Computed values

Task: estimate the r²SCAN shifted to the HSE06 gap result for ZrV2O7 (Pa-3).
Answer: refractive index at long wavelengths 1.95, electronic permittivity 3.80, refractive index at 589 nm 2.02, Abbe number 17, onset of direct absorption at 1 per μm 4.16 eV and calculated onset above band gap 0.11 eV

Q: What does r²SCAN+rVV10 shifted to the HSE06 gap give for C18H16O6 (P-1)?
A: The refractive index at long wavelengths is 1.89, the electronic permittivity is 3.57, the refractive index at 589 nm is 2.04, the birefringence at long wavelengths is 0.600, the birefringence at 589 nm is 0.767 and the onset of direct absorption at 1 per μm is 2.96 eV.

Q: What does r²SCAN shifted to the HSE06 gap give for ErCuS2 (Pnma)?
A: The refractive index at long wavelengths is 2.58, the electronic permittivity is 6.65, the refractive index at 589 nm is 2.78, the birefringence at long wavelengths is 0.119, the birefringence at 589 nm is 0.177 and the onset of direct absorption at 1 per μm is 2.97 eV.

Q: What does r²SCAN shifted to the HSE06 gap give for AgTiO(PO4) (C2/c)?
A: The refractive index at long wavelengths is 2.06, the electronic permittivity is 4.25, the refractive index at 589 nm is 2.15, the birefringence at long wavelengths is 0.280, the birefringence at 589 nm is 0.348 and the Abbe number is 13.